Calculated properties

Crystal & Space group & Case & Method & Remark & Result \\
\hline
defect complex of an oxygen vacancy and an added sulfur atom near the a-HfO$_{2}$/a-InGa$_{3}$Zn$_{2}$O$_{8}$ heterointerface & - & 0.7 Å deep in a-InGa$_{3}$Zn$_{2}$O$_{8}$, measured from interface 1 & HSE06 hybrid DFT & one site in one model; the glass itself may hold the carrier; includes a wider rearrangement of the stack; an unsure charge correction; this method missed its lab check & transition level above valence band of amorphous InGa3Zn2O8 (+6/0) 2.52 eV \\
4H-SiC(0001), with one OH on each top Si atom & - & ordered monolayer of the aminosilane C10H17NSi (O-H* + R-SiMe2(NMe2) → O-SiMe2R* + HNMe2, R = phenyl), 2.44 molecules per nm², 1 per cell & BEEF-vdW on rev-vdW-DF2 geometries & this kind of calculation missed its lab check; on the hexagonally stacked one of this polytype's two terraces; such changes were mostly too negative; the uncoated slab has two close forms, which differ in work function & change in work function on coating (the step in the vacuum level, with no band bending) -0.16 eV \\
zinc-blende GaAs & F-43m & interstitial Ir, charge +2, spin 1/2, about Cs symmetry, nucleus: As with 1 Ir at 2.44 Å and 3 Ga at 2.48 Å, 2.44 Å from the atom with the most spin & HSE06 hybrid DFT & the isotropic part lacks core polarization; in a test radical the isotropic part was over 25% off the all-electron value & principal ⁷⁵As hyperfine value (smallest in size) 83.3 MHz; principal ⁷⁵As hyperfine value (middle in size) 89.0 MHz; principal ⁷⁵As hyperfine value (largest in size) 212 MHz \\
otherwise H-covered Si(110) & - & band of the Ge-Si stretch of SiH2 bonded to Cl and Ge (one mode per cell) at the reacting site before the step SiH2Cl* → SiH* + HCl(g) (at two bonded surface atoms (Ge-SiH2Cl and Ge-H)), 1.3 nm² cell & DFT (PBEsol) & - & mean length of the stretching bonds 2.390 Å \\
Ru monomer at a close-packed step on Ni(100) & - & - & transition-state theory on RPBE & the same calculation in r2SCAN+rVV10 missed its lab check on barriers; the adatom is metastable, as it's lower once it enters or rearranges the surface & rate per path of hopping on the terrace (25 °C) 0.0069 s⁻¹; rate per path of hopping on the terrace (100 °C) 6.0 s⁻¹; rate per path of hopping on the terrace (250 °C) 13000 s⁻¹; rate per path of hopping on the terrace (400 °C) 970000 s⁻¹ \\
ligand-exchange pathway from TiHI$_{3}$ + BH$_{3}$ to TiH$_{2}$I$_{2}$ + BH$_{2}$I in the gas phase & - & - & collision-limit rate theory on PW6B95-D3(BJ)//ωB97X-D3(BJ) & not checked against measurements; no saddle was found, and the real rate may be far lower; the pair may be trapped as a complex & log10 of an upper bound on the rate constant in cm³ molecule⁻¹ s⁻¹ (100 °C, high-pressure limit) -24.8; log10 of an upper bound on the rate constant in cm³ molecule⁻¹ s⁻¹ (200 °C, high-pressure limit) -21.2; log10 of an upper bound on the rate constant in cm³ molecule⁻¹ s⁻¹ (300 °C, high-pressure limit) -18.8; log10 of an upper bound on the rate constant in cm³ molecule⁻¹ s⁻¹ (400 °C, high-pressure limit) -17.1 \\
gas-phase dissociative electron attachment e⁻ + ScCl2(OSiMe3) → ScCl(OSiMe3) + Cl⁻ & - & - & ωB97M-V//ωB97X-D3(BJ) & not checked against measurements & thermochemical threshold energy at 0 K 1.66 eV \\
AlGa$_{7}$As$_{8}$ & No. 216 & $\mathrm{Rh_{Al}}$ center, ordered phase of the alloy & r2SCAN meta-GGA & this charge state isn't settled & distance from the Rh atom to its nearest neighbour, As (charge 0) 2.37 Å; displacement of the Rh atom from the lattice site (charge 0) 0.10 Å; distance from the Rh atom to its nearest neighbour, As (charge -1) 2.36 Å; displacement of the Rh atom from the lattice site (charge -1) 0.09 Å \\
wurtzite GaN & P63mc & Li on Ga's site next to Zn on Ga's site, net spin 1 μB at charge 0 and 2 μB at charge -1, in a metastable form at charge 0 & r2SCAN meta-GGA & may be a broken-symmetry spin state & mass-weighted displacement ΔQ between the charge states (0/-1) 0.81 amu^½ Å; largest displacement of an atom between the charge states (0/-1) 0.07 Å \\
Pt atom dissolved interstitially in amorphous Si$_{2}$N$_{2}$O & - & net charge +1, Fermi energy at midgap, cell average over ground-state sites & PBEsol on r2SCAN geometries & not checked against measurements; a learned potential made the glass; the guest binds to a flaw of the glass in some cells & solution energy (against bulk Pt) 2.98 eV; solution energy (against a free Pt atom) -3.43 eV \\
Ti2CN & I41/amd & B trapped at a vacancy of N, B next to 6 Ti, one C atom moved from its own site to a site of N & r2SCAN meta-GGA & rough, from a coarse k-mesh & relaxation volume 3.1 Å³ \\
aluminum-doped tetragonal ZrO$_{2}$ (space group P42/nmc) with Al on 12.5% of its cation sites and compensating vacancies on 3.12% of its O sites & - & coherent with the (111) plane of the polar phase at +2% biaxial strain, in its own most stable orientation, one SQS supercell (Zr$_{28}$Al$_{4}$O$_{62}$) & HSE06 on r2SCAN+rVV10 geometries & not checked against measurements; the tetragonal cell is distorted, and is tetragonal only on average & computed band gap (counting any defect levels) 5.41 eV \\
amorphous Ga-Zn oxide (Ga:Zn = 1:1) & - & Zn atom (bonded to 4 O; 3.85 Å from the defect) at an O vacancy holding one H (charge -1; as H on metal; the missing O was bonded to 2 Ga and 1 Zn; nearest metals Ga at 1.4 Å, Ga at 2.0 Å, Zn at 2.0 Å, Ga at 3.3 Å and Ga at 3.5 Å) & LAK on r2SCAN geometries & such values missed their lab check; a learned potential made the glass; metals trap two of the electrons; includes a lasting rearrangement of the glass & quadrupole coupling C_Q of ⁶⁷Zn -29.0 MHz \\
a-In–Ga–Zn–O with cation ratio In:Ga:Zn = 3:2:1 & - & metal with a share of the trapped electrons at an O vacancy holding one H (charge -1; with two electrons trapped on metals) & HSE06 ΔSCF on r2SCAN geometries & not checked against measurements; a learned potential made the glass; most sites may ionize in a larger cell; some sites include a lasting rearrangement of the glass; most sites are probably less stable than at charge +1 & scatter (1σ) of the core-level Ga 2p binding-energy shift (over 18 sites where that is Ga) 0.32 eV; scatter (1σ) of the core-level In 3d binding-energy shift (over 39 sites where that is In) 0.32 eV \\
monoclinic ZrO2 & P21/c & N on O's site next to Ta on Zr's site, charge +1, spin 1/2, on the O site with 3 Zr at a mean 2.09 Å, about C1 symmetry, nucleus: Ta with 6 O at 1.93 to 2.20 Å and 1 N at 2.03 Å, part of the defect, 2.03 Å from the atom with the most spin & r2SCAN on HSE06 geometries & this charge is never the stable one & net spin on the atom (in its Voronoi cell) -0.017 electrons \\
HN(CH$_{3}$)$_{2}$ adsorbed on the Al/Ru termination of RuAl(110) & - & - & detailed balance with unit sticking on r2SCAN+rVV10//rev-vdW-DF2 & the same calculation in rev-vdW-DF2 missed its lab check on binding energies; the slab's lower magnetic state isn't used & log10 of the desorption rate constant in s⁻¹ (200 °C) 2.8; log10 of the desorption rate constant in s⁻¹ (300 °C) 5.2; log10 of the desorption rate constant in s⁻¹ (400 °C) 6.9 \\
the gas-phase ligand exchange Ir(acac)(cod) + AlCl3 → Ir(cod)Cl + Al(acac)Cl2 & - & acac: acetylacetonate, cod: 1,5-cyclooctadiene & transition-state theory with Eckart tunneling on ωB97M-V//ωB97X-D3(BJ) & not checked against measurements; a lower saddle may exist; overstated, as the saddle lies below the reactants & log10 of the reaction probability per collision (100 °C, high-pressure limit) -2.9; log10 of the reaction probability per collision (200 °C, high-pressure limit) -3.6; log10 of the reaction probability per collision (300 °C, high-pressure limit) -4.0; log10 of the reaction probability per collision (400 °C, high-pressure limit) -4.3 \\
bare wurtzite ZnO(10-10) & - & reaction H2O → OH* + H* (dissociative adsorption), 1.34 nm² supercell & r2SCAN+rVV10 & - & length of the new H-O bond in the product 0.97 Å; length of the new O-Zn bond in the product 1.96 Å \\
rock salt MgO & - & $\mathrm{Sc_{Mg}}$–$\mathrm{H_{i}}$ pair, charge +1, spin 1/2, about C3v symmetry, nucleus: Sc with 1 H at 1.93 Å and 6 O at 2.11 to 2.13 Å, part of the defect, 1.93 Å from the atom with the most spin & HSE06 hybrid DFT & transition-metal guests' couplings missed their lab check; this charge is never the stable one & isotropic ⁴⁵Sc hyperfine coupling a -11.1 MHz; axial ⁴⁵Sc hyperfine coupling b (A∥ = a + 2b) 7.63 MHz \\
the gas-phase abstraction Al(CH3)3 + O → Al(CH2)(CH3)2 + OH & - & - & transition-state theory with Eckart tunneling on PBE0-D3(BJ)//ωB97X-D3(BJ) & in ωB97M-V at 300 °C it's limited by collisions, so only an upper bound; overstated, as the saddle lies below the reactants; the pair may be trapped as a complex & log10 of the rate constant in cm³ molecule⁻¹ s⁻¹ (100 °C, high-pressure limit) -9.2; log10 of the rate constant in cm³ molecule⁻¹ s⁻¹ (200 °C, high-pressure limit) -9.2; log10 of the rate constant in cm³ molecule⁻¹ s⁻¹ (300 °C, high-pressure limit) -9.1; log10 of the rate constant in cm³ molecule⁻¹ s⁻¹ (400 °C, high-pressure limit) -9.1 \\
Ga DB (As_2O back-bonded) near Al$_{2}$O$_{3}$/In$_{0.5}$Ga$_{0.5}$As(001) with cation termination & - & 0.5 Å into the In0.5Ga0.5As from interface 1, the upper cation-terminated (001) face of In0.5Ga0.5As against Al2O3, total charge 0, reaction: Ga-H → H in one of that atom's back bonds & HISS + transition-state theory with a kT/h prefactor & one path at one site in one model; the bonds that change differ from those named; not checked against measurements & log10 of the zero-point-corrected forward rate per second (at 125 °C) -5.6; log10 of the zero-point-corrected forward rate per second (at 400 °C) 2.2 \\
C occupying an interstitial site under the Ni-terminated (100) surface of delta-Ni$_{2}$Si & - & in the b < a < c setting, C surface density 1.9 atoms/nm², most stable site at depth d, 2.15 Å ≤ d ≤ 4.3 Å & r2SCAN+rVV10 on rescaled rev-vdW-DF2 geometries & the same calculation in rev-vdW-DF2 missed its lab check on pure metals & energy relative to C on the surface 1.45 eV \\
diamond-cubic Ge & - & $\mathrm{Y_{Ge}}$ center, defect charge -1, Y relaxes away from the ideal site & r2SCAN + T-matrix & not checked against measurements; rough, as an atom is too loosely held to be harmonic & lowest resonant phonon-scattering frequency (sharp or broad, from the scattering phase shifts) 1.0 THz \\
a-HfO$_{2}$/a-Al$_{2}$O$_{3}$ stack & - & O atom (bonded to 3 Al at 1.77 to 1.84 Å; 3.4 Å from the defect's centre; 4.7 Å into the amorphous Al2O3 from the other interface) at an O vacancy (charge +2; 5.1 Å into the amorphous Al2O3 from the interface) in a stack & r2SCAN ΔSCF on HSE06 geometries & atoms' shifts narrowly missed their lab check; one small model of the interface; includes a wider rearrangement of the stack & core-level O 1s binding-energy shift (relative to the mean line inside the amorphous Al2O3 without the defect) 1.28 eV \\